First-principles data

formula & space group & functional & energy separation ΔE to the next valence band [eV] \\
\hline
NaCdF3 & R3c & DFT-r2SCAN & 0.00 \\
ordered Li2Se0.5S0.5 & I4_1/amd & DFT-r2SCAN & 0.00 \\